Simulation summary

| compound | space group | case | method | remark | volume [Å³/atom] |
|---|---|---|---|---|---|
| Zn₄SeTe₂S | Cm, no. 8 | uniaxial [001] strain of +1.6% | Stillinger-Weber (force field) | - | 25.1 |
| Nb₂ReS₆ | Cm, no. 8 | - | vdW-DF-C09 | - | 17.7 |
| SrSc₂S₃O | Cmc2₁, no. 36 | - | PET-OMat-S+D3(BJ) (machine-learned potential) | - | 19.0 |
| LaAu₂ | Cmmm, no. 65 | - | PET-OMat-S (machine-learned potential) | - | 24.5 |
| Ba2SrAl2As4 | C2/m | - | PBEsol | - | 27.4 |
| Sc₂In₂SeS₅ | Cm, no. 8 | - | HSE06+D3 | - | 24.1 |
| Hg3ZnS2Se2 | Cmm2 | -1% uniaxial strain along [100] | r²SCAN | - | 25.9 |
| SrZrSb | I4/mmm, no. 139 | under biaxial strain of +3.6% in the (001) plane | MACE-MPA-0 (machine-learned potential) | - | 30.5 |
| Mo4Al | I4/m | - | MS1 | - | 15.4 |
| silicon tetrachloride (SiCl₄) | C2/c, no. 15 | - | rev-vdW-DF2 | doubtful: two programs disagree under rev-vdW-DF2 | 27.5 |
| C₆Cl₄S₄ | P2₁/c, no. 14 | uniaxial [001] strain of +2.4% | SevenNet-l3i5+D3(BJ) (machine-learned potential) | doubtful: it relaxed to a cell whose proportions differ from the given one's by over 8% | 19.5 |
| CsNaVF2Br4 | I-4m2 | - | r²SCAN | - | 29.4 |